Calculated properties

Compound & Space group & Case & Theory & Cell volume per atom [Å^3/atom] \\
\hline
Mg4N8SiSnZr2 & P1, triclinic & - & GGA-PBE & 13.4 \\
C2HfN3Nb2Zr2 & Imm2, orthorhombic & uniaxial strain ε = +1.6% along [100] & MACE-MPA-0 (machine-learned potential) & 12.0 \\
KPb2PCl2 & P-6m2 & at 8 GPa & GGA-PBE & 25.0 \\
CdHgSTe & P3m1, trigonal & -1% equibiaxial strain in (0001) & Stillinger-Weber (force field) & 28.8 \\
Bi4Li12O11S & Amm2, orthorhombic & - & GGA-PBEsol & 12.5 \\
CdZnO2 & R3m & - & GGA-PBEsol & 13.8 \\
Cd2Pt & Fm-3m, cubic & - & GGA-PBEsol & 21.2 \\
Ag2Pt3Ru5 & Cmmm, orthorhombic & uniaxial strain ε = +1.5% along [100] & GGA-PBE & 15.1 \\